hydroxylated wurtzite ZnO(0001), with 5.6 bridging OH per nm², I atom (in I3Sn; bonded to Sn) of the adsorbed product of the step O-H* + SnI4 → O-SnI3* + HI, coverage 0.92 per nm² by HSE06 ΔSCF on r2SCAN+rVV10 geometries (remark: not checked against measurements; the slab has an unscreened polarization field; the product may have lower forms; less sure, as electrons probably drifted into a level that the hole pulls down) -> I 3d5/2 binding energy minus that of I bonded to Sn in gaseous SnI4 -2.83 eV